Simulation summary

* MgLa2Al [Fm-3m, No. 225], fixed MgY2Al cell: SG4 density of states within about 0.2 eV of the Fermi level 0.695 states/eV per atom, mean Fermi velocity 3.699 10⁵ m/s
* CaPdTe [P-6m2, No. 187]: PBEsol density of states within about 0.2 eV of the Fermi level 0.231 states/eV per atom, mean Fermi velocity 4.242 10⁵ m/s, shear modulus (Hill average) 22.66 GPa, Young's modulus (Hill average) 61.02 GPa, elastic constant C11 136.7 GPa, elastic constant C12 99.32 GPa
* niobium subcarbide [P-3m1, No. 164], +0.8% (10-10) biaxial strain: r2SCAN density of states within about 0.2 eV of the Fermi level 0.326 states/eV per atom, mean Fermi velocity 3.376 10⁵ m/s, energy relative to the unstrained cell 2.411 meV/atom, mean in-plane stress, positive in tension 3.350 GPa
* Hf2ZrNbN4 [Pmmm, No. 47]: TPSS density of states within about 0.2 eV of the Fermi level 0.336 states/eV per atom
* Ta5Ru [C2/m]: r2SCAN+D3(BJ)+SOC density of states within about 0.2 eV of the Fermi level 0.677 states/eV per atom
* ordered Ta2CSi0.5Ge0.5 [P-6m2, No. 187]: LDA density of states within about 0.2 eV of the Fermi level 0.316 states/eV per atom
* W2IrNi [Pmmm], on the lattice of W2IrPt: PBEsol density of states within about 0.2 eV of the Fermi level 0.798 states/eV per atom, mean Fermi velocity 3.465 10⁵ m/s, Drude plasma energy (mean over directions) 5.456 eV, resistivity times mean free path, ρλ (mean over directions) 8.886 10⁻¹⁶ Ω m²
* ScZr4Cd [Cmmm, No. 65]: r2SCAN (remark: doubtful: it relaxed to a cell whose proportions differ from the given one's by over 8%) density of states within about 0.2 eV of the Fermi level 0.998 states/eV per atom, shear modulus (Hill average) 30.63 GPa, Young's modulus (Hill average) 81.25 GPa, Poisson's ratio (Hill average) 0.326, longitudinal speed of sound in a polycrystal 4.342 km/s, transverse speed of sound in a polycrystal 2.204 km/s
* Hf4AuN2S [P-6m2, No. 187]: HSE06 density of states within about 0.2 eV of the Fermi level 0.261 states/eV per atom
* Au2As [Fm-3m]: GAM density of states within about 0.2 eV of the Fermi level 0.347 states/eV per atom, mean Fermi velocity 7.280 10⁵ m/s, Drude plasma energy (mean over directions) 4.765 eV, resistivity times mean free path, ρλ (mean over directions) 16.36 10⁻¹⁶ Ω m²
* Ag5Al [P4/mmm], at 1.5 GPa: r2SCAN+SOC density of states within about 0.2 eV of the Fermi level 0.271 states/eV per atom
* IrRhCu2 [P4mm, No. 99]: WC density of states within about 0.2 eV of the Fermi level 0.872 states/eV per atom, mean Fermi velocity 3.069 10⁵ m/s
* Nb3Ru [Immm, No. 71]: SCAN+rVV10 density of states within about 0.2 eV of the Fermi level 0.559 states/eV per atom, mean Fermi velocity 5.573 10⁵ m/s, energy relative to the P4/mmm structure 22.92 meV/atom
* Sn3SeS [Cmcm, No. 63]: HSE06 density of states within about 0.2 eV of the Fermi level 0.277 states/eV per atom
* TaRhCo [P63/mmc, No. 194]: LDA density of states within about 0.2 eV of the Fermi level 0.932 states/eV per atom
* FePd2Cu [P4/mmm, No. 123], under uniaxial strain of +1.5% in the [001] direction, other dimensions fixed: PBEsol density of states within about 0.2 eV of the Fermi level 0.679 states/eV per atom, mean Fermi velocity 4.483 10⁵ m/s, spin polarisation near the Fermi level -49.47 %, largest spin moment on one atom 3.022 μB, energy relative to the unstrained cell 2.048 meV/atom, uniaxial stress, positive in tension 3.360 GPa